DFT results

CaMg<sub>2</sub>Zn<sub>3</sub> intermetallic (space group P6<sub>3</sub>/mmc) / r²SCAN / shear elastic modulus 26.0 GPa / Young modulus 66.1 GPa / Poisson's ratio (μ) 0.27 / calculated density 3.95 g/cm^3 / K 47.3 GPa / universal elastic anisotropy (A<sub>U</sub>) 0.08